Calculations on HfO2 in the polar orthorhombic (Pca2₁) phase with anion-site N (3.12%) and compensating vacancies on 1.56% of the O sites ((001) film at 0% biaxial strain, Hf32O61N2 cell, lowest unconstrained path found for polarization reversal in 32 formula units) with HSE06 on r2SCAN+rVV10 geometries (remark: not checked against measurements; the path passes a structure below both polar states) yield a polarisation switching barrier of 43.2 meV per formula unit. With DFT-r2SCAN, we obtain for an O-vacancy defect near the SiO2–4H-SiC(1-100) interface (interface 1, depth 1.3 Å into a-SiO2, 2 silicon neighbors) (remark: one site in one model; a metastable level in HSE06; its rebonding leaves an atom further out short of a bond; not converged with the cell's size; the same calculation in HSE06 missed its lab check) a (+2/+1) charge transition level above the VBM of 4H-SiC of 0.21 eV. With LAK on r2SCAN geometries, we obtain for an In atom (bonded to 6 O; to 5 O without the defect; 3.91 Å from the defect) at an O vacancy holding one H (charge +1; as H on metal; the missing O was bonded to 2 In and 2 Zn; nearest metals In at 1.9 Å, Zn at 2.0 Å, Zn at 2.4 Å, In at 2.6 Å and Ga at 3.5 Å) in non-crystalline In–Ga–Zn oxide with [In]:[Ga]:[Zn] = 5:1:3 (remark: such values missed their lab check, which had only other elements; a learned potential made the glass) a ¹¹⁵In quadrupole coupling C_Q (eQV_zz/h) of 390 MHz. Calculations on interstitial C at the coincidence heterointerface joining Al-terminated θ-phase CuAl2(001) to Ta-terminated WC-structured TaN(0001) (preferred interstitial site, one solute in every 1.08 nm², 3:15 surface cells coincident, 15° twist, TaN lattice strained by 0.1% and -3.7%) with DFT-r2SCAN (remark: not checked against measurements; an idealized interface, with no sites tried inside the TaN) yield a segregation energy relative to an interstitial site in bulk CuAl2 (negative = favourable) of -0.51 eV. With TASK on r2SCAN geometries, we obtain for P-site-doped GaP (F-43m) with 3.9×10²⁰ Si atoms per cm³ (1.56% of that sublattice) (periodic dopants in the neutral charge state, lattice vectors of the r2SCAN-relaxed undoped host, spin-orbit effects omitted) (remark: the same calculation in HSE06 missed its lab check) a calculated bandgap shift upon doping, measured between the host-like band edges of -0.106 eV. With LAK on r2SCAN+rVV10 geometries, we obtain for 2H-MoS2 (P63/mmc) substitutionally doped with antimony to 3.7×10²⁰ cm⁻³ (1% of the sulfur sites) (layered crystal in bulk form, neutral dopant superlattice, r2SCAN+rVV10 cell parameters of the undoped host, SOC excluded) (remark: the same calculation in HSE06 missed its lab check) an optical hole mass with E_F shifted rigidly in the undoped host bands to give the same hole count of 0.780 m_e and an unscreened intraband plasma energy ħω_p of the dopant-free host with the Fermi level rigidly shifted to the same hole density of 0.808 eV. Calculations on one impact of a neutral 25 eV Ne atom on clean (111) surface of copper (θ = 0°, trajectory passing 0.71 Å from one outermost Cu and 1.90 Å from a second outermost Cu, substrate at 0 K) with r2SCAN molecular dynamics (remark: not checked against measurements; the pseudopotentials make the closest collision's repulsion too low; one trajectory, not a mean) yield a final count N_broken of broken slab bonds of 0.00. With rev-vdW-DF2, we obtain for outward diffusion of fluorine at the Al-terminated γ-TiAl(110) surface (indices of the four-atom cell, the most weakly bound atom of an adsorbed layer of 10.2 F atoms/nm² (7 per cell), with the others left on the surface, from its most stable site up to 2.15 Å deep to that on the surface) (remark: not checked against measurements; metastable, as a structure with another adatom moved lies lower; a lower route may have been missed; not the effective barrier, as the route passes a lower minimum that would trap the atom) an energy of the saddle point relative to the starting site, without zero-point energy of 0.07 eV. With r2SCAN+rVV10, we obtain for NaCl-type GaN with 16.7% Mg and 8.33% Ta substitution on the cation sublattice (zero stress, one Ga36Mg8Ta4N48 special quasirandom structure (SQS)) a mean q_B(Ga) of 1.74 e, a mean q_B(Ta) of 2.65 e, a mean q_B(Mg) of 1.72 e and a mean q_B(N) of -1.81 e. With RPBE//r2SCAN+rVV10, we obtain for the reaction O-SiMe2Cl* + H2O → O-SiMe2(OH)* + HCl (co-reactant's ligand exchange; following O-H* + SiMe2Cl2 → O-SiMe2Cl* + HCl; the grafted Si is bonded to one O of the surface) on α-cristobalite SiO2(101) with a single-silanol density of 4.9 nm⁻² (1.63 nm² supercell) (remark: r2SCAN+rVV10 missed its lab check on barriers; a higher saddle may lie on the way) an activation energy from the adsorbed state of 1.26 eV, a transition state energy E_TS referenced to the non-interacting reactants of 0.92 eV and a backward activation energy from the adsorbed product complex of 1.11 eV. With PBEsol ΔSCF on HSE06+D3(BJ) geometries, we obtain for an O atom (bonded to 4 Hf at 2.08 to 2.41 Å; 4.6 Å from the defect's centre; 5.2 Å into the amorphous HfO2 from the other interface) at an O vacancy (charge +2; 4.2 Å into the amorphous HfO2 from the interface) in a stack of single-layer WS2 with an amorphous HfO2 overlayer (remark: atoms' shifts narrowly missed their lab check; one small model of the interface) an O 1s BE shift (reference: mean peak position inside the amorphous HfO2, defect absent) of 0.71 eV, a ΔE_init(O 1s) relative to the mean binding energy inside defect-free a-HfO2 of 0.80 eV and a total minus initial-state O 1s BE shift, both measured from the mean line inside the amorphous HfO2 with the defect absent of -0.09 eV. With LAK with a full core hole on r2SCAN geometries, we obtain for an O atom (of a hydroxyl; neighbours Ga at 1.96 Å (which has 5 O), Ga at 2.09 Å (5 O), In at 2.19 Å (6 O); H at 0.989 Å; 0.99 Å from the defect) at interstitial H (charge +1; as a hydroxyl; nearest metals Ga at 2.6 Å, Ga at 2.6 Å, In at 2.7 Å, Zn at 2.8 Å and Ga at 2.8 Å) in amorphous In-Ga-Zn oxide (In:Ga:Zn = 2:3:1) (1 eV broadening, energy scale calibrated to ZnO's measured peak) (remark: not checked against measurements; a learned potential made the glass; includes a lasting rearrangement of the glass) an absolute height of the 1st of 3 peaks in the oxygen K-edge absorption spectrum of 0.97 Mb, an absolute height of the 2nd of 3 peaks in the oxygen K-edge absorption spectrum of 1.01 Mb and a peak absorption cross section σ_peak at the oxygen K edge (3rd peak out of 3) of 1.08 Mb. Calculations on Cl_O in amorphous In-Ga-Zn-O (In:Ga:Zn = 1:3:6) (on O site, pre-defect bond distances 1.83 Å to Ga and 1.94/1.94/2.40 Å to Zn) with DFT-r2SCAN (remark: a learned potential made the glass; not checked against measurements; one site in one model) yield a Fermi level, counted upwards from the conduction band minimum, at which the ion takes two electrons and parts into a neutral O vacancy and a distant ion (charge +1) of 0.36 eV. With DFT-HSE06, we obtain for the complex formed by a molybdenum dopant on an indium site and the indium vacancy (Mo_In–V_In) in bixbyite In2O3 (Ia-3, #206) (charge +1, spin 1/2, on the In site with 6 O at a mean 2.18 Å and the In site with 6 O at a mean 2.19 Å, about C1 symmetry, nucleus: In with 6 O at 2.11 to 2.22 Å, 2.16 Å from the atom with the most spin) (remark: this charge is never the stable one; the isotropic part lacks core polarization) a principal ¹¹⁵In hyperfine coupling constant of smallest magnitude of -120 MHz, an indium-115 hyperfine tensor eigenvalue with the second-largest absolute value of -123 MHz and a principal ¹¹⁵In hyperfine coupling constant of largest magnitude of -128 MHz. With DFT-HSE06, we obtain for the complex formed by the sulfur vacancy and hydrogen at an interstitial site (V_S–H_i) in 2H-MoS2 (P6_3/mmc, #194) (2H polytype, at the measured lattice, charge -1, C3v symmetry, local vibrational mode: the 2nd highest of 2, 2-fold degenerate) a harm. freq. of 518 cm^-1. Calculations on GaN (wurtzite), Be content 4.17% and Si content 4.17% of cation sites (zero stress, one Ga44Be2Si2N48 special quasirandom structure (SQS)) with DFT-HSE06 (remark: not checked against measurements) yield an electromechanical coupling coefficient k_t² of 1.4 %. Calculations on Li on Ga's site next to S on N's site in wurtzite GaN (P63mc) (net spin 1 μB at charge 0 and 0 μB at charge -1) with DFT-HSE06 (remark: from an extrapolated curve; such values missed their lab check) yield a structural relaxation energy of the q = 0 state from the atomic positions of the q = -1 state of 0.58 eV and a Huang-Rhys parameter for charge state 0, from the relaxed geometry of charge state -1 of 14. With rev-vdW-DF2, we obtain for the step Si2Cl6* → SiCl2SiCl3* + Cl* on Cp-precovered NiSi(111) (Ni/Si termination, 1.9 Cp nm⁻²) (surface cell area 1.54 nm²) a breaking Si-Cl bond distance at the TS of 2.15 Å, an absolute value of the transition-state imaginary frequency, frozen slab of 103 cm^-1, a total net Bader charge of the adsorbed species in the TS geometry of -0.38 e and a zero-point energy correction to the forward activation energy of -0.02 eV. Calculations on the complex formed by a chlorine dopant on an oxygen site and a lithium dopant on a gallium site (Cl_O–Li_Ga) in β-Ga2O3 (charge +1, spin 1, on the Ga site with 4 O at a mean 1.84 Å and the O site with 3 Ga at a mean 1.91 Å, about Cs symmetry, nucleus: Ga with 4 O at 1.82 to 1.89 Å, 1.89 Å from the atom with the most spin, mean of 2 alike) with r2SCAN on HSE06 geometries yield a net spin within the atom's Voronoi cell of -0.006 electrons. Calculations on the etch step (*Si)SiH3 + *Si-H → *Si-*Si + SiH4(g) (SiH4 leaving, with a neighbour's H; once the site has reacted with 2 H2) on slab of Si(110) whose top-layer atoms are each capped with one H (1.25 nm² surface cell) with rev-vdW-DF2//r2SCAN+rVV10 (remark: r2SCAN+rVV10 missed its lab check on barriers; a higher saddle may lie on the way; the saddle covers only part of the step) yield a reaction barrier of 1.30 eV. With HISS, we obtain for N_O point defect close to the interface of amorphous SiO2 on amorphous InGaZnO4 (d = 6.5 Å from interface 1 into a-InGaZnO4, first shell 1 Ga / 1 In / 1 Zn) (remark: one site in one model; includes a wider rearrangement of the stack; not converged with the cell's size; an unsure charge correction; its depth differs with its charge; the same calculation in HSE06 missed its lab check) a spacing of the (q/q−1) and (q+1/q) charge transition levels, U_eff = ε(q/q−1) − ε(q+1/q), at q = +2 of 0.22 eV. Calculations on cation-codoped polar orthorhombic Hf0.5Zr0.5O2 containing Sc (9.38% of cation sites) and P (9.38% of cation sites) (fully relaxed, one Hf13Zr13Sc3P3O64 special quasirandom structure (SQS), single-domain, x_1 along the long axis and x_3 along P, with P referenced to fluorite) with DFT-PBEsol (remark: not checked against measurements) yield a d33 of 2.1 pm/V, a d31 of -3.7 pm/V, a d32 of -3.5 pm/V, a d15 of -1.3 pm/V, a d24 of 11.8 pm/V and an effective thin-film piezoelectric constant d33,f, clamped in plane, along c of -0.50 pm/V. Calculations on ZrO2 in the polar orthorhombic (Pca2₁) phase with anion-site C (1.56%) and compensating vacancies on 1.56% of the O sites (at zero stress, Zr32CO62 supercell without domain walls, tensor axes: 1 long axis, 3 along P (P = 0 in fluorite)) with r2SCAN+rVV10 (remark: not checked against measurements) yield an elastic stiffness constant C11 of 360 GPa, an elastic stiffness constant C22 of 402 GPa, an elastic stiffness constant C33 of 399 GPa, an elastic stiffness constant C23 of 136 GPa, an elastic stiffness constant C13 of 114 GPa and an elastic stiffness constant C12 of 144 GPa. Calculations on the complex formed by a carbon dopant on an oxygen site and a calcium dopant on a hafnium site (C_O–Ca_Hf) in monoclinic HfO2 (P2_1/c, #14) (q = +2, 3-fold coordinated O site, host O–Hf bond lengths 2.04–2.14 Å) with DFT-r2SCAN yield an atoms-in-molecules (AIM) charge of one hafnium atom 3.8 Å from the defect's center of 2.64 e, an atoms-in-molecules (AIM) charge of one hafnium atom 3.9 Å from the defect's center of 2.64 e, an atoms-in-molecules (AIM) charge of one oxygen atom 3.9 Å from the defect's center of -1.35 e and an atoms-in-molecules (AIM) charge of one oxygen atom 4.7 Å from the defect's center of -1.33 e. With PBEsol (partly with r2SCAN force constants) + T-matrix and Boltzmann transport, we obtain for a cobalt dopant on a silicon site (Co_Si) in zinc-blende Ge0.5Si0.5 (ordered structure, neutral charge state with 1 unpaired electron, defect concentration 1×10²⁰ cm⁻³) (remark: the same calculation in r2SCAN missed its lab check; leaves out scattering by the defect's spin or reorientation; rough, as its electronic state depends on the k-points; the real, disordered material conducts heat much less well) an average inverse phonon lifetime due to defects at 0.5 THz of 0.22 ns⁻¹, an average inverse phonon lifetime due to defects at 1 THz of 6.0 ns⁻¹, an average inverse phonon lifetime due to defects at 1.5 THz of 150 ns⁻¹, an average inverse phonon lifetime due to defects at 2 THz of 120 ns⁻¹, an average inverse phonon lifetime due to defects at 3 THz of 87 ns⁻¹ and an average inverse phonon lifetime due to defects at 4 THz of 87 ns⁻¹. Calculations on the gas-phase protolysis Co(acac)2 + (CH3)3CNH2 → Co((CH3)3CNH)(acac) + Hacac (Hacac: acetylacetone (enol), acac: acetylacetonate) with ωB97X-D3(BJ) yield an internuclear separation of the reacting Co–O bond in the first reactant of 1.95 Å, a Mayer bond order of the reacting Co-O bond in the first reactant of 0.97, a net charge on the Co atom in reactant 1 by Hirshfeld partitioning of 0.43 e, a length of the reacting H–N bond in the second reactant of 1.02 Å and a Mayer bond order of the reacting H-N bond in the second reactant of 0.99. Calculations on the (311) Al2MgO4 surface (Fd-3m, #227) (spinel structure, 14.6 Å slab, relaxed in the 1×1 cell, a cut that shares one atomic plane's atoms between the two sides, with O outermost on both sides, on one of the slab's two faces, for the outermost O atom) with DFT-r2SCAN (remark: may depend on the slab's thickness) yield an outward displacement from the bulk site, higher of its 2 distinct values of 0.17 Å, an in-plane displacement from the bulk position, larger of its 2 distinct values of 0.77 Å and a QTAIM atomic charge of -1.63 e. With harmonic transition-state theory on rev-vdW-DF2, we obtain for the surface reaction cyclo[CH(SiI3)CHCHCHCH](ads) → Cp(ads) + SiI3(ads) on Si-terminated hexagonal MoSi2(10-11) (remark: this method missed its lab check on barriers) a log10 k_f(200 °C) in s⁻¹ of 1.6, a log10 k_f(300 °C) in s⁻¹ of 3.7, a log10 k_f(400 °C) in s⁻¹ of 5.3 and a log10 of the reaction probability per gas-surface collision at 300 °C of -2.2. With HSE06 on r2SCAN geometries, we obtain for an O atom (bonded to 3 Ga; 3.29 Å from the defect) at an O vacancy with one H 3.6 Å away (charge -1; as H on metal; the missing O was bonded to 2 In and 1 Zn; the metals nearest to the vacant site are Zn at 1.4 Å, Ga at 1.5 Å, In at 2.4 Å, Zn at 2.9 Å and Zn at 3.5 Å) in melt-quenched amorphous InGaZnO4 (quench rate 3 K/ps) (remark: such values missed their lab check; a learned potential made the glass; metals trap two of the electrons, and in HSE06 such forms are almost never as stable as charge +1) a C_Q (e²qQ/h) of ¹⁷O of 5.21 MHz. Calculations on a W atom (bonded to 1 H at 1.90 Å, 1 O at 2.30 Å and 7 W at 2.63 to 3.12 Å; bonded to the added H; in the electrode's outer plane) at interstitial H (1.3 Å outside the electrode's outer plane) in a stack of monoclinic HfO2(010) sandwiched between W(110) electrodes with 5.6 additional O atoms/nm² with r2SCAN ΔSCF (remark: atoms' shifts narrowly missed their lab check; one small model of the interface) yield a W 4f core-level shift relative to the same atom in the defect-free structure of 0.13 eV. With optB86b-vdW on r2SCAN geometries, we obtain for a substitutional scandium atom (Sc_Re) in Re (P6_3/mmc, #194) (remark: not checked against measurements) a heat of solution of Sc from bulk scandium of 1.05 eV. Calculations on adsorbed HI on Ru(0001) with preadsorbed CH3 at 6.9 per nm² (surface cell area 1.02 nm²) with rev-vdW-DF2 (remark: this method missed its lab check on clean surfaces; an adsorbed state may be short-lived; it binds differently on the clean surface) yield an E_ads − E_ads(clean surface), positive if weaker of 0.55 eV.